DFT results

CsRb2TcO4 (space group I-42m)
functional: vdW-DF2
remark: doubtful: it includes the strain energy of another functional's geometry
ΔHf: -1.9 eV atom⁻¹

As2 Ga1 Pd7 (space group I4/mmm)
functional: TM
remark: doubtful: it includes the strain energy of another functional's geometry
ΔHf: -0.4 eV atom⁻¹